Tl₂PtI₄Br₂ (C2/m) was studied in r2SCAN+rVV10, where its field gradient Vzz (Tl) equals -4.51 ×10²¹ V/m², its field gradient's asymmetry (Tl) equals 0.73, its field gradient Vzz (I) equals 75.2 ×10²¹ V/m², its field gradient's asymmetry (I) equals 0.08, its quadrupole coupling size (I) equals 1251 MHz and its highest NQR line (I) equals 375 MHz.